First-principles data

According to PET-OMAD-S (machine-learned potential), GaYN2 (P-4m2) (remark: without LO-TO splitting) has a maximum zone-center phonon frequency (no LO-TO splitting) of 591 cm^-1.

At the DFT (PBEsol) level, CsAu intermetallic (Pm3̄m) (remark: without LO-TO splitting) shows a maximum zone-center phonon frequency (no LO-TO splitting) of 60 cm^-1.

According to r2SCAN meta-GGA, CaF2-type CoSi₂ (at 10 GPa) (remark: without LO-TO splitting) has a maximum zone-center phonon frequency (no LO-TO splitting) of 379 cm^-1.

According to DFT (PBEsol), LiIrGa₂ intermetallic (Fm3̄m) (remark: without LO-TO splitting) has a maximum zone-center phonon frequency (no LO-TO splitting) of 383 cm^-1.